Na$_2$Rh intermetallic in Fm$\bar{3}$m, at 2 GPa / PBEsol / magnetic moment per atom 0.00 μ_B/atom
Na$_2$SrGeBr$_6$ in R3 / HSE06 / D$_{calc}$ 3.534 g cm⁻³ / average nearest-neighbor distance 2.875 Å / lattice parameter a 7.464 Å / length of lattice vector c 20.03 Å / mean bond length between the Ge site and its 6 nearest neighbours 2.838 Å